- B2Ca3Pt6Si (R-3m, #166): r²SCAN minimum platinum–boron bond distance d_min 2.16 Å, minimum platinum–silicon bond distance d_min 2.64 Å, minimum calcium–platinum bond distance d_min 3.08 Å, shortest Ca–Ca distance 3.12 Å
- Ag3As2O8 (P21/c, #14): r²SCAN ratio of bulk modulus to shear modulus 2.99, longitudinal wave speed cL 4.35 km/s, sound velocity vT (shear mode) 2.09 km/s, average elastic wave velocity vm 2.35 km/s, T_Debye 293 K, lower limit of lattice thermal conductivity 0.83 W/m-K